Calculated properties

Formula	Space group	System	Theory	Remark	Result
CoRu₃	P4/mmm	-	SevenNet-0 (machine-learned potential)	-	atomic volume 13.5 Å³/atom
InAuO2	P63/mmc	-	DFT-LDA	-	heat of formation -1.25 eV per atom
CsAsTe₂	R3m	-	r2SCAN meta-GGA	-	density ρ 5.346 g cm⁻³; mean distance to the closest neighbouring atom 3.161 Å; length of lattice vector a 4.326 Å; c-axis lattice parameter 26.62 Å; mean distance between the cesium site and the 6 closest atoms 3.810 Å
Hf2NbSe2Te4	P3m1	+1.5% uniaxial strain along [11-20], other dimensions held	rVV10	-	lowest Γ-point phonon frequency excluding acoustic modes (imaginary reported as negative) 17.51 cm-1
LaYPtCu	Amm2	on the lattice of LaYPtPd	DFT (PBEsol)	-	electron-phonon coupling strength λ 0.478; electron mean free path at 300 K 4.367 nm
CdZnIn₄O₈	R3m	-	AM05	doubtful	hole eff. mass (directional harmonic avg.) 1.443 mₑ
ScAgZnAl	F-43m	+3% biaxial strain in the (001) plane, other dimensions held	MACE-MPA-0 (machine-learned potential)	without LO-TO splitting	maximum zone-center phonon frequency (no LO-TO splitting) 208 cm-1
La₃NAs₂	Immm	-	DFT (PBEsol)	-	lowest Γ-point phonon frequency excluding acoustic modes (imaginary reported as negative) -171.4 cm-1